First-principles data

We ran DFT-HSE06 on a neutral Ar interstitial in La3Te4 (I-43d) (28-atom cell, Te-rich) (remark: doubtful: it includes the strain energy of another functional's geometry) and found that its defect formation energy is 4.07 eV.

We ran SOGGA on a neutral nitrogen interstitial defect in cubic TaNb6In (Pm-3, No. 200) (32-atom cell, from the pure elements) (remark: doubtful: it includes the strain energy of another functional's geometry) and found that its defect formation energy is -1.76 eV.

When a neutral barium vacancy in rhombohedral BaCu2In (R-3m, No. 166) (32-atom cell, from the pure elements) is calculated with SevenNet-0 (machine-learned potential), the defect formation energy is 1.99 eV.

When the neutral yttrium self-interstitial in tetragonal YPd5Te (P4/mmm, No. 123) (28-atom cell, from the pure elements) is calculated with r2SCAN+SOC, the defect formation energy is -0.73 eV.

We ran rVV10 on a neutral platinum vacancy (next to 3 S and 3 Se) in trigonal SnPt2SSe5 (P3m1, No. 156) (36-atom cell, from the pure elements) and found that its defect formation energy is 3.37 eV.

We ran MACE-MPA-0 (machine-learned potential) on a neutral tellurium vacancy in rhombohedral La8Bi4SbTe3 (R-3m, No. 166) (32-atom cell, from the pure elements) and found that its defect formation energy is 4.21 eV.

When a neutral La-on-Y antisite in La3Y2Sn3 (P63/mcm) (32-atom cell, from the pure elements) is calculated with SCAN+rVV10 (remark: doubtful: it includes the strain energy of another functional's geometry), the defect formation energy is 0.07 eV.

We ran DFT-r2SCAN on a neutral Sc-on-Zr antisite (site 2 of 4) in ScHfZr6 (Amm2) (32-atom cell, from the pure elements) and found that its defect formation energy is -0.07 eV.

When a neutral copper vacancy in cubic Hf2FeCu (Fm-3m, No. 225) (32-atom cell, from the pure elements) is calculated with DFT-r2SCAN, the defect formation energy is 1.33 eV.

When a neutral lithium interstitial defect in orthorhombic Ga3AsSb2 (Pmm2, No. 25) (24-atom cell, from the pure elements) is calculated with PBEsol+D3(BJ) (remark: doubtful: it includes the strain energy of another functional's geometry), the defect formation energy is -0.47 eV.

When a neutral O vacancy in BaP2O4H4 (P2/c) (44-atom cell, from the pure elements) is calculated with DFT (LDA) (remark: doubtful: it includes the strain energy of another functional's geometry), the defect formation energy is 4.55 eV.

When neutral antisite copper on the silicon sublattice (3-fold site) in orthorhombic Ca2LaCu4Si4 (Immm, No. 71) (33-atom cell, from the pure elements) is calculated with DFT-r2SCAN, the defect formation energy is 1.37 eV.

When a neutral indium vacancy (site 4 of 4) in tetragonal CaLa2In9 (P4/mmm, No. 123) (24-atom cell, from the pure elements) is calculated with TM (remark: doubtful: it includes the strain energy of another functional's geometry), the defect formation energy is 1.46 eV.

We ran PET-MAD-S 1.6 (machine-learned potential) on a neutral Pd-on-Sn antisite in LaPdSn (P31m) (27-atom cell, from the pure elements) and found that its defect formation energy is 0.54 eV.

We ran PET-OMAD-S (machine-learned potential) on a neutral tantalum vacancy (next to 7 Pt, 1 Rh and 4 Ta) in orthorhombic Ta6RhPt5 (Immm, No. 71) (36-atom cell, from the pure elements) and found that its defect formation energy is 2.12 eV.

We ran mBEEF on a neutral calcium vacancy in tetragonal CaCo2SiGe (I4mm, No. 107) (25-atom cell, from the pure elements) (remark: doubtful: it includes the strain energy of another functional's geometry) and found that its defect formation energy is 3.46 eV.

When a neutral P vacancy (site 3 of 7) in Ga5Al2P7 (R3m) (42-atom cell, from the pure elements) is calculated with DFT-PBEsol, the defect formation energy is 3.45 eV.

When a neutral selenium vacancy (next to 3 Hf) in monoclinic Hf2SnSe6 (C2/m, No. 12) (27-atom cell, from the pure elements) is calculated with optB88-vdW, the defect formation energy is 2.29 eV.

We ran DFT-PBEsol on a neutral antimony vacancy (site 7 of 7) in monoclinic InGa5AlSb7 (Cm, No. 8) (28-atom cell, from the pure elements) and found that its defect formation energy is 2.56 eV.

When a neutral Hf vacancy (next to 6 N) in Hf2Nb4CN5 (P3m1) (48-atom cell, from the pure elements) is calculated with r2SCAN+SOC (remark: doubtful: it includes the strain energy of another functional's geometry), the defect formation energy is 2.32 eV.

When a neutral Re-on-W antisite in W2MoReS8 (Imm2) (24-atom cell, from the pure elements) is calculated with rVV10, the defect formation energy is 1.62 eV.

When a neutral Se vacancy (next to 1 Cu, 2 Sc and 1 Zr) in ScCuZrSe4 (Imma) (28-atom cell, from the pure elements) is calculated with DFT-r2SCAN (remark: doubtful), the defect formation energy is 3.70 eV.

We ran DFT-PBEsol on a neutral germanium vacancy in trigonal GaGeSb (P-3m1, No. 164) (24-atom cell, from the pure elements) and found that its defect formation energy is 1.71 eV.

We ran PET-OMat-S (machine-learned potential) on a neutral aluminum vacancy (site 2 of 3) in monoclinic ordered Ga0.25Al0.75N (Cc, No. 9) (32-atom cell, from the pure elements) and found that its defect formation energy is 8.78 eV.